[DFT (r2SCAN)] La₄Ga₂Si₃Ge₃ (No. 5) (remark: without LO-TO splitting): highest optical phonon frequency at Γ = 416 cm^-1
[DFT (r2SCAN)] Cs₂AgScCl₆ (No. 225) (remark: without LO-TO splitting): highest optical phonon frequency at Γ = 297 cm^-1
[DFT-PBEsol] MgHg₃Te₄ (No. 38), in the CdHg₃Te₄ lattice (remark: without LO-TO splitting): highest optical phonon frequency at Γ = 243 cm^-1
[SevenNet-l3i5 (machine-learned potential)] Co₃Nb₂O₈ (No. 2) (remark: without LO-TO splitting): highest optical phonon frequency at Γ = 757 cm^-1
[DFT-PBEsol] Ba2Mg2As2O (I4/mmm) (remark: without LO-TO splitting): highest optical phonon frequency at Γ = 381 cm^-1
[PET-MAD-S 1.6 (machine-learned potential)] Cs₄BiAsSb₄ (No. 42) (remark: without LO-TO splitting): highest optical phonon frequency at Γ = 220 cm^-1
[MACE-MPA-0+D3(BJ) (machine-learned potential)] Sn3ZnO4 (Amm2), -3% biaxial strain in the (001) plane, other dimensions held (remark: without LO-TO splitting): highest optical phonon frequency at Γ = 545 cm^-1
[rVV10] S (No. 154) (remark: doubtful: it relaxed to a cell whose proportions differ from the given one's by over 8%; without LO-TO splitting): highest optical phonon frequency at Γ = 472 cm^-1; vs experimental value: S (orthorhombic (rhombic), Fddd): highest zone-centre phonon = 473 cm⁻¹ (polycrystal, 300 K, Raman-active Ag internal mode, Raman scattering)
[DFT (LDA)] Zn₂BiSbO₆ (No. 148) (remark: without LO-TO splitting): highest optical phonon frequency at Γ = 625 cm^-1
[PET-OMat-S (machine-learned potential)] HfCoNiSi₃ (No. 160) (remark: without LO-TO splitting): highest optical phonon frequency at Γ = 335 cm^-1
[SevenNet-l3i5 (machine-learned potential)] VTa₂NbC₄ (No. 123) (remark: without LO-TO splitting): highest optical phonon frequency at Γ = 780 cm^-1
[DFT-PBEsol] In₄GaPSb₄ (No. 160) (remark: without LO-TO splitting): highest optical phonon frequency at Γ = 293 cm^-1